First-principles data

When the fcc Cu(111) / L12 Ni3Si(111) junction (bottom-to-top order, commensurate at 4:1 surface unit cells, ≤1.6% strain, close-packed directions aligned) is calculated with DFT-r2SCAN (remark: an idealized interface), the interface interlayer spacing, Cu below, Ni<sub>3</sub>Si above is 2.06 Å, the nearest-neighbour Cu–Si distance from the lower Cu to the upper Ni<sub>3</sub>Si is 2.55 Å and the nearest-neighbour Cu–Ni distance from the lower Cu to the upper Ni<sub>3</sub>Si is 2.49 Å.